First-principles data

Task: estimate the RPBE//rev-vdW-DF2 result for Co/Si-terminated CoSi2(110) with an adlayer of O atoms (supercell area of 1.21 nm²) (remark: not checked against measurements; the surface itself rearranges; lies above a mixture of thinner and denser layers in rev-vdW-DF2; may be far too high, as forms that rebuild the surface were set aside).
Answer: mean formation energy per adsorbate (14.8 per nm², against O2(g)) -2.93 eV

Q: What does r2SCAN+rVV10 give for tetrakis(dimethylamido)hafnium adsorbed on a full inhibitor layer of hexamethyldisilazane (bound by SiMe3(NHSiMe3) → Si2C6H18N* + ½ H2; 2.0 per nm²) on W(110) (clean surface) (surface cell area 1.48 nm²)?
A: The shortest distance from the molecule's H to an inhibitor's H is 2.12 Å, the height of the precursor's Hf above the undisturbed layer's top heavy atom is 3.0 Å and the net Bader charge of the adsorbed molecule is 0.01 e.

Task: estimate the PBEsol on rescaled r2SCAN geometries result for a free-standing 0.22 nm thick (111) film of Rh [Fm-3m] (1 atomic layer, 300 K, current along [1-21]) (remark: not checked against measurements).
Answer: ballistic conductance per width (Fermi level shifted by -0.2 eV) 9.43 G₀/nm, ballistic conductance per width (Fermi level shifted by -0.1 eV) 9.39 G₀/nm, ballistic conductance per width (Fermi level shifted by +0.1 eV) 9.51 G₀/nm and ballistic conductance per width (Fermi level shifted by +0.2 eV) 8.89 G₀/nm

Q: What does HSE give for HfO2 in the tetragonal P42/nmc phase with 18.8% titanium substitution on the cation sublattice (cell and ions relaxed to zero stress, single Hf26Ti6O64 SQS cell) (remark: not checked against measurements; the tetragonal cell is distorted, and is tetragonal only on average)?
A: The computed band gap (counting any defect levels) is 4.89 eV.

Q: What does r²SCAN give for 4H-SiC (P63mc) at a substitutional As doping level of 3.8×10²⁰/cm³ (0.781% of C lattice sites) (neutral dopants periodically arranged on hexagonal sites (4 Si neighbors, symmetry 3m), undoped lattice constants from r2SCAN, SOC omitted) (remark: not checked against measurements; another form is close in energy, and other methods may prefer it)?
A: The Fermi level above the conduction band edge (undoped host with as many electrons in jellium) is 0.212 eV.

Task: estimate the DD-RSH-CAM result for substitutional B on the Al site in MgAl2O4 spinel [Fd-3m, no. 227].
Answer: zero phonon line (electron capture at charge +1) 6.47 eV, relaxation energy (electron capture at charge +1) 1.61 eV, mean phonon energy (electron capture at charge +1) 76 meV, lower bound on the Huang Rhys factor (electron capture at charge +1) 21.2, classical barrier to nonradiative capture (electron capture at charge +1) 3.67 eV and emission peak if radiative (electron capture at charge +1) 4.86 eV

Q: What does ωB97M-V//ωB97X-D3(BJ) give for the gas-phase dissociation AlH2(NHMe)⁺ → AlH(NHMe)⁺ + H (remark: not checked against measurements)?
A: The dissociation energy at 0 K is 1.69 eV.

Task: estimate the r²SCAN result for an O atom (bonded to 3 In and 1 Ga; 3.60 Å from the defect) at interstitial H (charge +1; as a hydroxyl; nearest metals In at 2.7 Å, In at 2.7 Å, Ga at 2.8 Å, In at 2.8 Å and In at 2.9 Å) in indium gallium oxide (amorphous, 1 In per 1 Ga) (remark: such values missed their lab check; a learned potential made the glass; includes a lasting rearrangement of the glass).
Answer: quadrupole coupling C_Q of ¹⁷O 2.22 MHz and field-gradient asymmetry η 0.61

Task: estimate the TASK on r2SCAN geometries result for the (111) ISF in CdS [F-43m, no. 216] (periodic images 47 Å apart) (remark: not checked against measurements; a shift away from the gap comes only from the repetition).
Answer: computed band gap narrowing -0.003 eV, valence band edge relative to the perfect crystal's 0.009 eV and conduction band edge relative to the perfect crystal's 0.011 eV

Task: estimate the HSE result for the Cl dopant at the O site of amorphous In-Zn-O with cation ratio In:Zn = 1:5 (n-type limit (E_F at the CBM), ½Cl2 and ½O2 reservoirs, O site with pre-defect bonds to Zn of 1.96, 1.99, 2.01 and 2.09 Å) (remark: a learned potential made the glass; not checked against measurements; one site in one model).
Answer: formation energy (charge +1) 1.53 eV

Task: estimate the ωB97M-V//ωB97X-D3(BJ) result for the dissociative attachment process e + CCl2I → Cl + CClI⁻ in the gas phase (remark: not checked against measurements).
Answer: thermochemical threshold energy at 0 K 1.11 eV

Q: What does r2SCAN+rVV10 give for tricarbonyl(cycloheptatriene)molybdenum adsorbed on a full inhibitor layer of acetic acid (bound by AcOH → C2H3O2* + ½ H2; 5.6 per nm²) on TiN (100), bare (surface cell area 1.78 nm²) (remark: not checked against measurements)?
A: The molecular adsorption energy (negative if bound) is -0.64 eV.

Task: estimate the r²SCAN result for an O atom (neighbours Ga at 1.78 Å (which has 4 O), In at 2.07 Å (6 O), In at 2.36 Å (6 O); 2.98 Å from the defect) at an O vacancy holding two H (charge 0; as two H on metals; the missing O was bonded to 2 In and 1 Zn; nearest metals In at 2.0 Å, In at 2.4 Å, Zn at 3.2 Å, Ga at 3.3 Å and Ga at 3.6 Å) in non-crystalline InGaZnO4 (remark: such values missed their lab check; a learned potential made the glass).
Answer: quadrupole coupling C_Q of ¹⁷O 4.62 MHz and field-gradient asymmetry η 0.80

Task: estimate the a collision-limit estimate on ωB97M(2)//PBE0-D3(BJ) result for the gas-phase reaction InH3(OH2) → InH3 + H2O (remark: not checked against measurements).
Answer: log10 of an upper bound on the high-pressure rate constant in s⁻¹ (200 °C) 10.5, log10 of an upper bound on the high-pressure rate constant in s⁻¹ (300 °C) 11.3 and log10 of an upper bound on the high-pressure rate constant in s⁻¹ (400 °C) 11.8

Task: estimate the PBE0-D3(BJ)/SMD//B3LYP-D4 with no outer waters result for the aqueous conversion of [Ni(NO3)2(H2O)4] (octahedral, triplet, ligand bound by 2 O) to [Ni(NO3)2(H2O)2] (octahedral, triplet, ligand bound by 4 O) (balanced by liquid water; ligand, in any protonation state: nitrate) (remark: not checked against measurements).
Answer: standard Gibbs energy change at 25 °C 11.6 kJ/mol

Task: estimate the transition-state theory with Eckart tunneling on ωB97M-V//ωB97X-D3(BJ) result for the gas-phase reaction HfCl4 + Si(OH)(OSiH3)3 → Hf(OH)Cl3 + SiCl(OSiH3)3 (second reactant: a molecular model of a lone silanol; surface modeled: silica) (remark: not checked against measurements; another of the model's groups binds in the highest saddle, which may lie too low; overstated, as the saddle lies below the reactants).
Answer: log10 of the reaction probability per collision (100 °C, high-pressure limit) -9.2, log10 of the reaction probability per collision (200 °C, high-pressure limit) -8.9, log10 of the reaction probability per collision (300 °C, high-pressure limit) -8.6 and log10 of the reaction probability per collision (400 °C, high-pressure limit) -8.4